First-principles data

bare (10$\bar{1}$0) face of AlN, surface Al atom (bonded to 3 N, and to I of the adsorbate; level with the adsorbate-free surface's top heavy atom) beside reacted SiH2I2 (split into H2ISi (on Al and N) and I (on Al)), adsorbate coverage of 1.08 per nm²; HSE06 ΔSCF on r2SCAN+rVV10 geometries (remark: its lab check passed, but had no case like this; its calibration, in a metal, may not carry over; other products may be lower); Al 2p3/2 BE (vs. E$_{vac}$ of the adsorbate-free surface, one-point calibration to experiment) 78.62 eV
hydroxylated monoclinic ZrO$_2$($\bar{1}$11) surface (4.5 bridging OH/nm²), Cl atom (bonded to Si; accepting an H bond from O) of intact adsorbed SiCl4, adsorbate coverage of 0.75 per nm²; r2SCAN on r2SCAN+rVV10 geometries (remark: partly dissociated, with a bond stretched by over 18%; a bond of the surface opens); Cl Bader charge (ground state) -0.74 e; net Bader charge of the core-ionized chlorine atom, core-hole charge included -0.01 e; Bader electrons gained by the adsorbate upon core-hole creation (overestimates the charge transfer) 0.18